According to r2SCAN, Cu2 Ge1 La1 Si1 [I4mm] has an electric field gradient Vzz at Si of 2.91 ×10²¹ V/m² and a silicon electric field gradient (EFG) asymmetry parameter of 0.00.